crystal, symmetry, functional, remark, result
IrK2O12Te3, "C2/m, No. 12", r²SCAN, -, Vzz at the Ir nucleus 22.5 ×10²¹ V/m²; ηQ(Ir) 0.79
CePt2, "Fd-3m, No. 227", r²SCANh, in its own antiferromagnetic order, net spin moment 0.00 μ_B/atom
Au5Ba2Ge2, "P4/mmm, No. 123", r²SCAN, -, Vzz at the Ge nucleus 1.28 ×10²¹ V/m²; magnitude of CQ(Ge) 6.04 MHz; max. NQR freq. (Ge) 1.01 MHz
CNiO5, "P1, No. 1", r²SCAN+U+rVV10, -, modulus of rigidity 21.2 GPa; modulus of elasticity in tension 53.4 GPa; ν 0.26; crystal density 3.18 g/cc; bulk modulus B 26.5 GPa; universal anisotropic index 5.1